formula	symmetry	case	method	result
InGa$_{5}$P$_{4}$As$_{2}$	Cm, #8	-	r²SCAN	a 14.73 Å; b lattice parameter 3.941 Å; c-axis lattice parameter 9.420 Å
Zr$_{4}$CSb$_{2}$As	P$\bar{3}$m1, #164	(11$\bar{2}$0) face, slab thickness = 5.4 Å	PET-OMAD-S (machine-learned potential)	E$_{surf}$ 1.7 J/m^2
Zr$_{6}$AgIn	Pm$\bar{3}$, #200	-	r²SCAN	a 5.589 Å
Hf3S3Se2Te	P3m1	Br substituting for Te, 1 in 4	r²SCAN+D3(BJ)	substitution energy -0.9 eV
ordered TiTa$_{0.75}$Nb$_{0.25}$C$_{2}$	P$\bar{1}$, #2	-	GGA-PBEsol	density of electronic states g(E) within roughly 0.4 eV on either side of the Fermi level 0.298 states/eV per atom
bcc Fe	-	W$_{Fe}$, on 1 of 32 sublattice sites	r²SCAN	substitution energy 0.5 eV
Ta3NbMo4	Im-3m	-	PET-OMat-S (machine-learned potential)	volume per atom 17 Å^3/atom
Rb$_{2}$ZrBr$_{6}$	I4/m, #87	V$_{Br}^{0}$ (5-fold site), supercell of 36 atoms	r²SCAN+rVV10	total spin magnetic moment of the cell 1 μ_B; largest on-site spin moment 0.343 μ_B
WTi$_{2}$VC$_{4}$	R3m, #160	(11$\bar{2}$0) face, slab thickness = 4.5 Å	GGA-PBEsol	E$_{surf}$ 3.6 J/m^2
Y$_{3}$CuAl$_{3}$Si$_{2}$	P31m, #157	Sn$_{Al}$, on 1 of 9 sublattice sites	r²SCAN	a 6.976 Å; c-axis lattice parameter 4.166 Å; ⟨d⟩ from the doped site to its 6 NNs 2.856 Å; ΔV$_{atom}$/V$_{atom}$ 1.455 %
ordered Zr$_{0.25}$Ti$_{0.75}$Te$_{2}$	-	2D sheet	r²SCAN	a 7.717 Å; vertical height h between the lowest and highest atoms 3.457 Å
Rh$_{2}$Cu	P$\bar{3}$m1, #164	V$_{Cu}^{0}$, 27-atom simulation cell, Rh-rich chemical potentials	MACE-MPA-0 (machine-learned potential)	formation energy 1.7 eV